First-principles data

With WC, we obtain for tetragonal Sc$_4$Au$_6$CuAg (I4mm) (remark: doubtful: it includes the strain energy of another functional's geometry) an energy of mixing ΔE$_{mix}$ (reference states: Sc$_2$Au$_3$Ag and Sc$_2$Au$_3$Cu, both in space group P4mm) of 6.451 meV per atom.